Compound & Case & Method & Remark & Result \\
\hline
a free-standing (100) film of 6 cation layers cut from monoclinic (P21/c) HfO2 & with 3 H2O taken up on each face per 27 Å² cell & PBEsol on r²SCAN+rVV10 geometries & not checked against measurements; some molecules are loosely bound and turn easily; sensitive to the arrangement of H & magnitude of the difference between its faces' vacuum levels 1.22 eV \\
nitrogen substituted on the oxygen site at the 180° domain wall on (100) in ferroelectric Pca2_1 Hf$_{0.5}$Zr$_{0.5}$O$_{2}$ & with the tetragonal pattern reversed and the polar layers in register, cations ordered in planes that alternate along c, charge -1, defect at (0.25, 0.75, 0.25) of the non-polar parent's cell, 3-fold O site, one defect per 51 Å² of wall & PBEsol on r²SCAN+rVV10 geometries & not checked against measurements; the wall doesn't stay at some places; uncorrected for its images' field, which can attract the wall & binding energy to the wall (positive if they attract) 0.044 eV \\
α-cristobalite SiO$_{2}$(101) slab with single (Q3) silanols at a coverage of 4.9 nm⁻² & surface O atom (bonded to Si, and to Hf of the adsorbate; 0.3 Å below the adsorbate-free surface's top heavy atom) beside the adsorbed product of the step O-Hf(C5H5)(NMe2)2* + H2S → O-Hf(C5H5)(NMe2)(SH)* + HNMe2 (earlier: HfCp(NMe2)3 binds at O-H and loses NMe2 as HNMe2), θ = 0.61 nm⁻² & HSE06 ΔSCF on r²SCAN+rVV10 geometries & its lab check passed, but had no case like this; the product may have lower forms & core-level O 1s binding energy (from the vacuum level of the adsorbate-free surface, calibrated to one measured line) 536.67 eV; core-level O 1s binding-energy shift (relative to the substrate's own line) -1.28 eV \\
amorphous Al$_{2}$O$_{3}$ with 7.2×10¹⁴ OH/cm² & reaction O-H* + MoCp2H2 → O-MoH2(C5H5)* + CpH (MoCp2H2 = bis(cyclopentadienyl)dihydridomolybdenum) at a full inhibitor layer of acetic acid (bound by AcOH + OH* → C2H3O2* + H2O; 5.4 per nm²), 1.11 nm² supercell & r²SCAN+rVV10 & one patch of a glass that a learned potential made; the reference layer relaxed to a lower form; the slab has a lower form & Bader charge of the reacting O atom at the transition state -1.41 e; Bader charge of the reacting H atom at the transition state 0.45 e; Bader charge of the reacting Mo atom at the transition state 1.59 e; Bader charge of the reacting C atom at the transition state -0.23 e \\
dissociative (e,2e) reaction of gas-phase HSO$_{2}$ leading to neutral S(O)H and the O⁺ ion & - & B2GP-PLYP-D3(BJ)//ωB97X-D3(BJ) & not checked against measurements & thermochemical threshold energy at 0 K 17.39 eV \\
gaseous HNC⁺ & doublet, cation of: hydrogen isocyanide & ωB97X-D3(BJ) & - & harmonic wavenumber (mode 1 of 4 in ascending order) 648 cm-1; harmonic wavenumber (mode 2 of 4 in ascending order) 648 cm-1; harmonic wavenumber (mode 3 of 4 in ascending order) 2348 cm-1; harmonic wavenumber (mode 4 of 4 in ascending order) 3573 cm-1 \\
6-atom Al nucleus on a Pt(111) substrate & without surface reaction & DFT (PBEsol) & the same calculation in r2SCAN+rVV10 missed its lab check; rests on an intact structure that is metastable against reacting with the surface & energy of the heaped or upright form less the flat-lying form 1.73 eV \\
CH$_{2}$C(O)CHCHCHCH(a) → CHCHCHCHC(CH)O(a) + H(a) on the Ir(211) facet & - & rev-vdW-DF2 & - & C-H distance in the transition state (breaking bond) 1.43 Å; magnitude of the transition state's imaginary frequency (rigid slab) 751 cm-1; net Bader charge on the adsorbate in the transition state -0.66 e; zero-point correction to the forward barrier -0.13 eV \\
[Sn(C$_{2}$H$_{4}$O$_{7}$P$_{2}$)(H$_{2}$O)$_{2}$]²⁻ in aqueous solution & distorted seesaw, singlet, ligand bound by 2 phosphoryl O, protonated at alcohol O; ligand, in any protonation state: 1-hydroxyethane-1,1-diphosphonate & ωB97M-V/SMD//B3LYP-D4 with no outer waters & - & HOMO energy -9.143 eV; LUMO energy (may be a diffuse state) 0.934 eV; continuum solvation energy -854.0 kJ/mol; dipole moment (about the center of mass) 17.89 D \\
perovskite NaTaO3 & (001) film at 0% biaxial strain, space group Pnma, pseudocubic axes a ≤ b & PBEsol on r²SCAN+rVV10 geometries & this method missed its lab check & optical permittivity along a 5.28; optical permittivity along b 5.27; optical permittivity along c 5.27 \\
the reaction TiCl4* + H* → TiCl3* + HCl* on N/Ti-terminated TiN(100) & - & RPBE//rev-vdW-DF2 & the saddle is only one stage's, and another may be higher; freeing the products takes more than this barrier; DFT didn't follow the whole path; a reactant or product has no intact minimum & activation barrier from the separately adsorbed reactants 1.82 eV \\
glassy InGaZnO$_{4}$ & In atom (neighbours O at 2.15, 2.16, 2.25, 2.34 and 2.42 Å; H at 1.79 Å; nearest metal Zn at 3.06 Å; 1.79 Å from the defect) at an O vacancy holding one H (charge -1; as H on metal; the missing O was bonded to 1 In, 1 Ga and 1 Zn; nearest metals In at 1.8 Å, Zn at 1.9 Å, Ga at 2.1 Å, In at 2.7 Å and In at 3.5 Å) & r²SCAN ΔSCF & not checked against measurements; a learned potential made the glass; it may ionize in a larger cell; metals trap two of the electrons, and in HSE06 such forms are almost never as stable as charge +1; without the cell's charged background, about 0.2 eV higher per unit of positive charge & core-level In 3d binding-energy shift (relative to its element's mean in the defect-free film) -0.28 eV \\
polar orthorhombic (Pca21) ZrO2 with In on 3.12% of the cation sites and Ta on 3.12% of the cation sites & stress-free, one quasi-random Zr30InTaO64 cell, uniform polarization reversal with the polar and spacer layers swapping roles & r²SCAN+rVV10 & - & mean travel of the anions relative to the cations 0.574 Å; effective charge of an anion over its travel -1.97 e \\
gaseous SiHF2I & name: difluoroiodosilane & ωB97X-D3(BJ) & - & zero-point energy 0.435 eV; lowest harmonic wavenumber 182 cm-1; highest harmonic wavenumber 2342 cm-1 \\
MFM capacitor at V = 0 (film: Pca21 Hf$_{0.5}$Zr$_{0.5}$O$_{2}$ (001), both electrodes: TiN (111) with Ti termination) & t = 8 cation layers, ordered alloy, B1 TiN strain-matched to the film, abrupt monodomain model, P = 0 for cubic fluorite, 1/2 excess O per outermost cation at the top interface, P pointing from top to bottom & PBEsol on r²SCAN+rVV10 geometries & not checked against measurements; the film became distorted at an interface & out-of-plane electric field in the film (negative if it opposes the polarization) -0.6 MV/cm \\
gas-phase bond fission of C$_{2}$F$_{3}$Br yielding CF$_{2}$CBr + F & parent molecule: bromotrifluoroethylene & ωB97M-V//ωB97X-D3(BJ) & not checked against measurements & bond dissociation energy at 0 K 5.07 eV \\